{"formula": "H_i point defect near the interface of a-La₂O₃ on a-SiO₂", "case": "z = 3.0 Å into a-La₂O₃ (z = 0 at interface 2), bonding neighbors: q = +1, 1 La + 1 O, and q = -1, 3 La", "xc": "hybrid DFT (HSE06)", "remark": "one site in one model; the H stays a proton, with its electrons on the stack's own atoms; this method missed its lab check", "isotropic La-139 hyperfine coupling of the atom with the most spin (charge state 0) [MHz]": 332.2}